Simulation summary

When an In atom (bonded to 6 O; 3.94 Å from the defect) at interstitial H (charge -1; as a hydroxyl; nearest metals Zn at 2.4 Å, Zn at 2.4 Å, In at 2.6 Å, In at 2.7 Å and Zn at 2.7 Å) in amorphous oxide of In and Zn in the atomic ratio 1:2 is calculated with r²SCAN (remark: not checked against measurements; a learned potential made the glass; it may ionize in a larger cell; metals trap two of the electrons, and in HSE06 such forms are almost never as stable as charge +1; includes a lasting rearrangement of the glass; without the cell's charged background, about 0.2 eV higher per unit of positive charge; with the core hole its sign may differ), the In 1s binding energy shift without final-state effects, relative to the In average in the defect-free film is 0.23 eV and the In 1s binding energy shift in the initial-state approximation, relative to the same atom without the defect is -0.21 eV.
When gaseous AsH(OiPr)2 (name: diisopropoxyarsine) is calculated with ωB97M-V//ωB97X-D3(BJ) (remark: not checked against measurements), the vertical ionization energy is 9.51 eV, the AIE is 8.58 eV, the electron affinity (adiabatic) is 0.08 eV and the VDE (anion) is 2.21 eV.
We ran PBEsol on HSE06 geometries on Be on Ga's site in beta-Ga2O3 (space group C2/m) (charge 0, spin 1/2, on the Ga site with 4 O at a mean 1.84 Å, about Cs symmetry, nucleus: O with 1 Be at 1.60 Å and 2 Ga at 1.83 to 1.94 Å, 2.69 Å from the atom with the most spin, mean of 2 alike) and found that its isotropic ¹⁷O hyperfine constant A_iso is -3.78 MHz, its uniaxial hyperfine constant b of the oxygen-17 nucleus (A∥ = a + 2b) is -11.5 MHz, its nuclear quadrupole coupling constant of ¹⁷O is 4.55 MHz and its net spin within the atom's Voronoi cell is 0.073 electrons.
We ran r2SCAN on r2SCAN+rVV10 geometries on a C atom (in C6H18N3Sn; bonded to 3 H and N; C-N 1.45 Å) of the adsorbed product of the step Sn(NMe2)4 → Sn(NMe2)3* + NMe2* on bare (-111) surface of monoclinic HfO2 (coverage 0.76 per nm²) (remark: the product may have lower forms) and found that its ground-state partial charge on C from Bader analysis is 0.40 e, its atoms-in-molecules (AIM) charge on C with the core vacancy present and its charge counted is -0.76 e and its extra electrons in the adsorbate's Bader volumes with the core hole relative to the ground state (overestimate of charge transfer) is 0.16.